{"compound": "FeInUS3", "space_group": "Cmcm", "method": "HSE06", "theoretical VBM–CBM gap [eV]": 0.0}
{"compound": "Ce3V2N6", "space_group": "I4/mmm", "method": "HSE06", "theoretical VBM–CBM gap [eV]": 0.0}